First-principles data

With hybrid DFT (HSE06), we obtain for Ga₅AlP₂As₄ [No. 146] a V/N of 22.1 Å^3/atom.